| crystal | method | remark | result |
|---|---|---|---|
| film of LuIr<sub>2</sub>(110) on Ti<sub>3</sub>AlC(110) | r2SCAN+rVV10 | - | work of interfacial separation 5.98 J m-2; smallest cross-interface atomic separation 2.44 Å; contact potential 1.55 eV |
| film of Ca<sub>3</sub>SnO(100) on CaSO<sub>4</sub>(010) | r2SCAN+rVV10 | - | work of interfacial separation 0.539 J m-2; smallest cross-interface atomic separation 2.19 Å; interface dipole 0.0992 eV |
| film of AlGaN<sub>2</sub>(100) [wurtzite (11-20)] on LaTaO<sub>4</sub>(001) | r2SCAN+rVV10 | - | work of interfacial separation 1.46 J m-2; smallest cross-interface atomic separation 1.86 Å; interface dipole 1.80 eV |
| I4/mmm In(001) on P41212 Ti5Si4(101), fit 4 | r2SCAN+rVV10 | - | work of interfacial separation 2.27 J m-2; smallest cross-interface atomic separation 2.74 Å; contact potential -0.351 eV |
| film of MoP(10-11) on FeGa<sub>3</sub>(111), fit 2 | r2SCAN+rVV10 | this method failed a lab check: work of separation | work of interfacial separation 2.69 J m-2 |
| film of WS<sub>2</sub>(0001) on rhombohedral Al<sub>2</sub>O<sub>3</sub>(0001), fit 2 | r2SCAN+rVV10 | - | work of interfacial separation 0.457 J m-2; smallest cross-interface atomic separation 2.67 Å; interface dipole -0.467 eV |
| C2/m TaAs2(10-1) on P-3m1 BaMg2Bi2(0001) | r2SCAN+rVV10 | this method failed a lab check: work of separation | work of interfacial separation 0.700 J m-2 |
| film of KCuO<sub>2</sub>(010) on MoSe<sub>2</sub>(0001) | r2SCAN+rVV10 | - | work of interfacial separation 0.190 J m-2; smallest cross-interface atomic separation 3.27 Å; interface dipole -1.13 eV |
| film of SrMg<sub>2</sub>As<sub>2</sub>(0001) on MoSe<sub>2</sub>(0001) | r2SCAN+rVV10 | - | work of interfacial separation 0.425 J m-2; smallest cross-interface atomic separation 2.93 Å; interface dipole -0.318 eV |
| film of Ag(110) on Bi<sub>4</sub>Si<sub>3</sub>O<sub>12</sub>(110) | r2SCAN+rVV10 | this method failed a lab check: work of separation | work of interfacial separation 0.745 J m-2 |
| film of In<sub>6</sub>S<sub>7</sub>(001) on LiC(112) | r2SCAN+rVV10 | - | work of interfacial separation 0.416 J m-2; smallest cross-interface atomic separation 1.68 Å; interface dipole 1.25 eV |
| Im-3m Li(110) on Pa-3 PdAs2(110) | r2SCAN+rVV10 | - | work of interfacial separation 2.31 J m-2; smallest cross-interface atomic separation 2.45 Å; contact potential -1.57 eV |
| film of LuIr<sub>2</sub>(111) on MgF<sub>2</sub>(101) | r2SCAN+rVV10 | this method failed a lab check: work of separation | work of interfacial separation 1.24 J m-2 |
| film of V<sub>5</sub>Si<sub>3</sub>(100) on MoC(10-10) | r2SCAN+rVV10 | - | work of interfacial separation 5.37 J m-2; smallest cross-interface atomic separation 1.95 Å; contact potential -1.57 eV |
| film of MgAu(110) on LaCd(110) | r2SCAN+rVV10 | - | work of interfacial separation 1.79 J m-2; smallest cross-interface atomic separation 2.96 Å; contact potential 0.848 eV |
| film of Cu<sub>3</sub>Sn(001) on CoSn<sub>2</sub>(110) | r2SCAN+rVV10 | - | work of interfacial separation 2.09 J m-2; smallest cross-interface atomic separation 2.66 Å; contact potential 0.128 eV |